Compound	Symmetry	System	Theory	Result
As₂SeS₂	C2/c, no. 15	-	DD-r2SCANH with spin-orbit coupling	excess of the least direct gap over the band gap by DD-r2SCANH 0.00 eV
Ge₅Si	Pbam, no. 55	carriers: electrons, per-atom: 0.1	DFT-r2SCAN	superconducting temperature with 0.1 electrons per atom in r2SCAN 3.6 K; superconducting temperature by anisotropic theory with 0.1 electrons per atom in r2SCAN 3.6 K; electron-phonon coupling λ with 0.1 electrons per atom in r2SCAN 0.69; logarithmic mean energy of the phonons that couple with 0.1 electrons per atom in r2SCAN 10.4 meV